Simulation summary

DFT (r2SCAN) predicts that a Zn atom (bonded to 4 O; to 5 O without the defect; 2.26 Å from the defect) at an O vacancy (charge +2; the missing O was bonded to 4 Zn; nearest metals Zn at 1.9 Å, Zn at 1.9 Å, Zn at 2.1 Å, Zn at 2.3 Å and Zn at 3.4 Å) in In-Zn-O in the amorphous phase (In:Zn at. ratio 1:5) (remark: not checked against measurements; a learned potential made the glass; includes a lasting rearrangement of the glass; without the cell's charged background, about 0.2 eV higher per unit of positive charge; with the core hole its sign may differ) has an initial-state Zn 1s binding-energy shift (relative to its element's mean in the defect-free film) of 0.63 eV and an initial-state Zn 1s binding-energy shift (relative to the same atom without the defect) of 0.73 eV.
DFT (r2SCAN) predicts that a Ga dangling bond backed by two As atoms and one O atom near the Al₂O₃ interface with the cation-terminated (001) face of In₀.₅Ga₀.₅As (0.5 Å into the In0.5Ga0.5As from interface 1, the upper cation-terminated (001) face of In0.5Ga0.5As against Al2O3, total charge 0, reaction: Ga-H + HF → Ga-F + H2) (remark: one path at one site in one model; not checked against measurements) has an energy of the initial state relative to the neutral passivated site alone and HF in the gas of -0.38 eV, an energy of the transition state relative to the neutral passivated site alone and HF in the gas of -0.02 eV, an energy of the final state relative to the neutral passivated site alone and HF in the gas of -0.97 eV and a reaction energy from separated reactants to separated products of -0.97 eV.
optB86b-vdW predicts that a bilayer of GaSe-type GaInS2 (S-In-Ga-S from the bottom) on GaSe midway between AbbA BaaB and AbbA CbbC stacking (stacking notation starts at the bottom, capitals mark anions, common in-plane lattice imposed on the layers) (remark: not checked against measurements; sensitive to the choice of valence shells) has an energy relative to AbbA BaaB stacking of 14.14 meV per unit cell and an interlayer spacing between the facing atomic planes of 3.218 Å.
hybrid DFT (HSE06) gives a near-interface interstitial O atom in the SiO₂-on-GaN(11̄00) stack (amorphous SiO₂ side of interface 1, depth 0.7 Å, bound to 2 Ga and 1 Si in the +2 charge state, 1 Ga and 1 Si in the -2 state) (remark: one site in one model; includes a wider rearrangement of the stack; the defect moves or rebonds away from this site; this method missed its lab check) a transition level above valence band of amorphous SiO2 (+1/0) of 1.94 eV and a transition level below conduction band of amorphous SiO2 (+1/0) of 5.54 eV.
RPBE//rev-vdW-DF2 gives the reaction Mo(N(CH3)2)4* + H* → Mo(N(CH3)2)3* + HN(CH3)2* on Si-terminated hexagonal MoSi2(10-11) (remark: only an estimate, as no saddle converged; further bonds break past the saddle) an activation barrier from the separately adsorbed reactants of 0.96 eV.
DFT (r2SCAN) predicts that an O atom (bonded to 2 In and 2 Ga; 3.17 Å from the defect) at interstitial H (charge -1; as a hydroxyl; nearest metals Ga at 2.5 Å, Zn at 2.5 Å, Zn at 2.6 Å, Ga at 2.7 Å and In at 2.9 Å) in amorphous In-Ga-Zn oxide (In:Ga:Zn = 1:3:2) (remark: such values missed their lab check; a learned potential made the glass; metals trap two of the electrons, and in HSE06 such forms are almost never as stable as charge +1; includes a lasting rearrangement of the glass) has a quadrupole coupling C_Q of ¹⁷O of -3.16 MHz and a field-gradient asymmetry η of 0.80.
ωB97X-V predicts that the activated complex in the gas-phase protolytic reaction between MoH₂(O)Cl₂ and H₂ that yields MoH₃(O)Cl and HCl (singlet-state reaction) has a Mo-Cl distance (breaking bond) of 2.59 Å, a Mo-Cl Mayer bond order (breaking bond) of 0.58, a H-H distance (breaking bond) of 0.95 Å, a H-H Mayer bond order (breaking bond) of 0.41, a Mo-H distance (forming bond) of 1.83 Å and a Mo-H Mayer bond order (forming bond) of 0.45.
r2SCAN ΔSCF on r2SCAN+rVV10 geometries gives a C atom (in C3H9Si; bonded to 3 H and Si; one of 3 alike) of reacted SiMe3Cl (split into C3H9Si (on O) and Cl (on Al)) on (11̄02) face of alpha-phase Al₂O₃, hydroxylated to 4.1 terminally bound and 4.1 bridge-bonded OH per nm² (surface concentration Γ = 0.82 nm⁻²) (remark: not checked against measurements; other products may be lower) a core-level C 1s binding-energy shift (relative to C bonded to 3 H and Si in gaseous SiMe3Cl) of -0.67 eV, an initial-state part of the C 1s shift (relative to C bonded to 3 H and Si in gaseous SiMe3Cl) of 0.07 eV and a final-state (screening) part of the C 1s shift (relative to C bonded to 3 H and Si in gaseous SiMe3Cl) of -0.74 eV.